Computed values

r²SCAN predicts that the (115) surface of Zr2Ti5Al13 in P4/mmm has a workfunction of 4.33 eV.
r²SCAN predicts that a (101) slab of SnGe2 (tin germanide) in I4_1/amd has a workfunction of 4.75 eV.
r²SCAN gives a (113) slab of Sc2Pt2SnSb (scandium platinum tin antimonide) in P-4m2 a workfunction of 4.10 eV.
r²SCAN predicts that a (100) slab of Zr-Ir-Au compound ZrIrAu in Cmcm has a workfunction of 4.38 eV.
PBEsol gives the (210) surface of LiPt2Be in Fm-3m a workfunction of 4.08 eV.
r²SCAN predicts that a (010) slab of Hf-Ni-Pt compound Hf3NiPt2 in Cmcm (no spin) has a workfunction of 4.05 eV.
r²SCAN gives the (11-22) surface of NbCuAg in P-6m2 a workfunction of 4.28 eV.
PBEsol predicts that the (100) surface of Ti3Ir2AlO in Fd-3m has a workfunction of 3.41 eV.